According to r2SCAN, ternary skutterudite Ge₃Rh₂S₃ has a mean Bader charge (Rh) of -0.10 e, a mean Bader charge (Ge) of 0.77 e and a mean Bader charge (S) of -0.70 e.

At the r2SCAN+rVV10 level, monoclinic C₁₄H₈N₆O₂ in P2₁/c shows a mean Bader charge (C) of 0.46 e, a mean Bader charge (H) of 0.13 e, a mean Bader charge (O) of -1.15 e and a mean Bader charge (N) of -0.86 e.

At the r2SCAN level, orthorhombic Pt₃Rh₃Zn₂ in Pmmm shows a mean Bader charge (Rh) of -0.05 e, a mean Bader charge (Pt) of -0.41 e and a mean Bader charge (Zn) of 0.70 e.

At the r2SCAN level, TlGd2Cu3S5 in Cmcm shows a mean Bader charge (Tl) of 0.67 e, a mean Bader charge (Gd) of 1.86 e, a mean Bader charge (Cu) of 0.46 e and a mean Bader charge (S) of -1.15 e.

At the r2SCAN level, orthorhombic Ge₃Rh₅ in Pbam shows a mean Bader charge (Rh) of -0.32 e and a mean Bader charge (Ge) of 0.53 e.

At the r2SCAN level, cubic Ga₁₂Mg in Im3̄ shows a mean Bader charge (Mg) of 1.58 e and a mean Bader charge (Ga) of -0.13 e.

According to r2SCAN+U, rhombohedral Ag₂Cl₆NaPu in R3̄ has a mean Bader charge (Na) of 0.89 e, a mean Bader charge (Ag) of 0.62 e, a mean Bader charge (Pu) of 2.07 e and a mean Bader charge (Cl) of -0.70 e.

According to r2SCAN, rhombohedral Au₄BaGa₂Mg in R3̄m has a mean Bader charge (Ba) of 1.33 e, a mean Bader charge (Mg) of 1.63 e, a mean Bader charge (Au) of -0.97 e and a mean Bader charge (Ga) of 0.46 e.